HSE06 predicts that RuMoVTa in P4mm, no. 99 ((100) in-plane biaxial strain of +0.5%) has a frequency of the lowest Γ-point optical mode (negative values denote imaginary frequencies) of 133.7 cm⁻¹.
GGA-PBEsol gives LaAgGa2 in R-3m a Debye temperature from elastic wave velocities of 260.6 K.
LDA predicts that PdPtTi2 in Cmmm, no. 65 has a calculated band gap of 0.0 eV.
LAK gives PtCoSi4 in P4/mmm, no. 123 an electronic DOS in a window of about ±0.2 eV centered on the Fermi energy of 0.205 states/eV per atom.